Simulation summary

1. BaGa2ZrO6 in P4/mmm: PET-OMat-S (machine-learned potential) bulk modulus 165 GPa